Computed values

| Formula | Case | Method | Remark | Result |
|---|---|---|---|---|
| β-Si3N4(0001) with 6.0 F and 6.0 NH per nm² | surface Si atom (bonded to 3 N, and to N of the adsorbate; 1.2 Å below the adsorbate-free surface's top heavy atom) beside reacted Zr(NMe2)4 (split into C6H18FN3Zr (with F from the slab, with no bond to the surface) and C2H6N (on Si)), coverage 0.67 per nm² | HSE06 ΔSCF on r2SCAN+rVV10 geometries | its lab check passed, but had no case like this; other products may be lower | Si 2p3/2 binding energy (referenced to the vacuum level of the adsorbate-free surface, calibrated to one measured line) 106.76 eV; EB(Si 2p3/2) − EB(substrate Si 2p3/2) -0.09 eV |
| hydroxylated monoclinic ZrO2(-111), with 4.5 bridging OH per nm² | Si atom (bonded to 2 H and N, and to 2 O of the surface) of intact adsorbed SiH3(NiPr2), coverage 0.75 per nm² | PBEsol ΔSCF on r2SCAN+rVV10 geometries | its lab check passed, but had no case like this; a bond of the surface opens | Si 2p3/2 binding energy (referenced to the vacuum level of the adsorbate-free surface, calibrated to one measured line) 105.37 eV |
| clean Si(111)(2×2), adatom–rest-atom model | surface Si atom (bonded to 3 Si, and to In of the adsorbate; 1.1 Å below the adsorbate-free surface's top heavy atom) beside reacted InMe3 (split into CH3In (on Si) and 2 × CH3 (on Si)), coverage = 0.65/nm2 | HSE06 ΔSCF on r2SCAN+rVV10 geometries | its lab check passed, but had no case like this; the real surface's full reconstruction is left out; other products may be lower | Si 2p3/2 binding energy (referenced to the vacuum level of the adsorbate-free surface, calibrated to one measured line) 103.58 eV; EB(Si 2p3/2) − EB(substrate Si 2p3/2) -0.52 eV |
| Si0.5Ge0.5(100)-p(2×2) (clean, asymmetric-dimer model) | surface Si atom (bonded to 3 Ge, and to N of the adsorbate; 0.4 Å below the adsorbate-free surface's top heavy atom) beside reacted Sn(NMe2)4 (split into C6H18N3Sn (on Ge and Si) and C2H6N (on Si)), coverage = 0.82/nm2 | PBEsol ΔSCF on r2SCAN+rVV10 geometries | its lab check passed, but had no case like this; one random arrangement of the alloy; other products may be lower | Si 2p3/2 binding energy (referenced to the vacuum level of the adsorbate-free surface, calibrated to one measured line) 104.73 eV; EB(Si 2p3/2) − EB(substrate Si 2p3/2) 0.44 eV |